Simulation summary

compound & space group & method & ΔEf [eV per atom] \\
\hline
Nb3VO10 & Pm & rVV10 & -2.68 \\
orthorhombic Mg3Ir2Cu & No. 65 & PET-OMat-S (machine-learned potential) & -0.28 \\